Calculated properties

Compound	Symmetry	Functional	Remark	Result
rhombohedral CsKNaAu₃Bi₂	#160	TASK	-	mean electron mass 0.21 electron masses
monoclinic Cu₃Sc₂AlO₆	#12	SCAN	doubtful: it includes the strain energy of another functional's geometry	energy of mixing from CuAlO2 and CuScO2 in the R-3m structure 32.50 meV/atom